[r2SCAN+rVV10//rev-vdW-DF2] dissociation step *Al(CH3)3 → *Al(CH3)2 + *CH3 on Br/Mo(110) with 5.3 Br atoms per nm² already on the surface, supercell area of 1.12 nm² (remark: the same calculation in rev-vdW-DF2 missed its lab check on clean surfaces' barriers; the layer rearranges into a higher form than its reference, and a lower one may exist; an adsorbed state may be short-lived): activation energy from the adsorbed reactant = 0.21 eV